RPBE//r2SCAN+rVV10 run on H-terminated InN(0001), reaction SiH2(g) + H* → SiH3* (insertion in a surface bond) at a surface In atom, 0.75 ML H coverage, 1.30 nm² surface cell (remark: not checked against measurements; a structure isn't fully relaxed; the path's product lies well above the lowest) finished: energy of the product relative to the separated reactants = -1.49 eV
rev-vdW-DF2 run on reaction Hf(Cp)* + H* → Hf* + CpH* on Hf/N-terminated HfN(100) (remark: this method puts whole depositions too far uphill) finished: energy of reaction with all species adsorbed separately = 1.70 eV
rev-vdW-DF2 run on the reaction CH2C(O)CHCCCH* → CH2C(O)CHCC* + CH* on Rh(100) (remark: not checked against measurements) finished: energy of reaction with all species adsorbed separately = -0.66 eV
rev-vdW-DF2 run on CH2N* → CH2* + N* on Al/Cu-terminated θ-CuAl2(101) (remark: not checked against measurements; the surface itself rearranges) finished: energy of reaction with all species adsorbed separately = -0.40 eV